Crystal; Case; Functional; Shortest scandium-molybdenum distance [Å]; Scandium solute charge by Bader partitioning [e]; Dilation normal to the GB plane relative to the clean GB [Å]
Sc at the Σ5 (001) twist grain boundary in bcc Mo; substituting for Mo, 1.01 solute atoms per nm²; r2SCAN; 2.76; 1.43; 0.05